DFT results

## ordered InGa$_{0.5}$Al$_{0.5}$S$_3$ (space group R3), R3 order with 50% unlike pairs
HSE06+D3(BJ)-ATM results
calculated band gap: 2.01 eV